DFT results

[PBEsol on r²SCAN geometries] Ti (space group P63/mmc, hexagonal), rhodium on a titanium site at an I2-type (0001) stacking fault (remark: not checked against measurements): ΔE_seg (site adjacent to the fault plane, nearest position, negative = segregation favored) = -0.063 eV, E_seg at the most stable site near the fault, negative for binding = -0.201 eV
[r²SCAN+rVV10//rev-vdW-DF2] atomic O adsorbed on Ir(111) precovered with 2.9 PF3 per nm², 1.03 nm² cell (remark: the same calculation in rev-vdW-DF2 missed its lab check on clean surfaces): formation energy referenced to gas-phase H2O and H2 = 0.51 eV, ΔΔE_ads vs. clean surface (positive = weaker binding) = 0.08 eV
[r²SCAN+rVV10] P42/nmc-phase HfO2 with 12.5% Gd and 6.25% Si cation substitution, compensated by vacancies on 3.12% of the O sites, zero stress, one Hf26Gd4Si2O62 special quasirandom structure (SQS) (remark: this method missed its lab check; the tetragonal cell is distorted, and is tetragonal only on average): tr(ε^S)/3 (static, relative) = 24.7, minimum principal value of the static relative permittivity tensor at fixed strain = 20.8, intermediate principal value of the clamped static dielectric tensor = 25.5, largest principal static relative permittivity ε^S = 27.8
[rev-vdW-DF2//r²SCAN+rVV10] HF/MgO(100) (8.5 molecules nm⁻² adsorbed on the clean surface), cell area 1.41 nm² (remark: a rebuilt layer, which a real surface needn't reach): modification-induced vacuum level shift, measured against the potential deep inside the slab = -0.05 eV
[transition-state theory on optB88-vdW//r²SCAN+rVV10 (no better than guessing on published processes)] clean Ru(0001) compared with amorphous HfO2 with an OH density of 6.7 nm⁻², initial uptake of tetrakis(dimethylamido)hafnium after the inhibitor trimethylamine (100 Pa; a layer with a one-molecule gap in each cell wherever it stays), precursor pressure of 10 Pa (remark: r2SCAN+rVV10 missed its lab check on sticking probabilities; first steps on ideal surfaces, not a film's selectivity; one patch of a glass that a learned potential made; this approach missed its lab check on selectivity; uptake on Ru(0001) may be too high): log10 of the Ru(0001)/HfO2 uptake rate ratio at 150 °C = -5.9, log10 of the Ru(0001)/HfO2 uptake rate ratio at 250 °C = -6.8, log10 of the Ru(0001)/HfO2 uptake rate ratio at 350 °C = -7.4
[r²SCAN+rVV10//rev-vdW-DF2] *CH3C(CH2)(CH3)N → *CH3C(CH2)CH3 + *N over Mo(321) (remark: the same calculation in rev-vdW-DF2 missed its lab check): E_a from the adsorbed reactant = 0.94 eV
[scalar-relativistic MP2] isolated neutral Na–I atom pair, head-on approach along the lowest potential curve found, at the stated c.m. energy (remark: not checked against measurements): classical turning point at 1 eV = 1.900 Å, classical turning point at 3 eV = 1.800 Å, classical turning point at 10 eV = 1.583 Å, classical turning point at 30 eV = 1.297 Å, classical turning point at 100 eV = 1.000 Å, classical turning point at 300 eV = 0.766 Å
[r2SCAN] amorphous InGaZnO4, O atom (bonded to 1 In, 2 Ga and 1 Zn; to 1 In and 2 Ga without the defect; 2.90 Å from the defect) at interstitial H (charge -1; as H on metal; nearest metals In at 2.1 Å, In at 2.1 Å, Zn at 2.7 Å, Ga at 2.7 Å and In at 2.7 Å) (remark: such values missed their lab check; a learned potential made the glass; usually not the lowest form at this charge; the sign means little, as η is near 1): ¹⁷O C_Q = 3.82 MHz, electric-field-gradient (EFG) asymmetry η = 0.98